Crystal & Space group & Case & Theory & Mean-field estimate of T_N from the spin-disordered state [K] \\
\hline
FeBeB & Pnma & transition: Néel & r²SCAN disordered spins & 429 \\